compound  case  functional  remark  ΔE_ads (negative means binding) [eV]
RuO4 on non-crystalline SiO2 with 4.1 F per nm²  not dissociated, surface concentration 0.69E14 cm-2  RPBE-D3//r2SCAN+rVV10  not checked against measurements; one small patch, and a learned potential made the glass; the surface is metastable, as it has a lower form  -0.53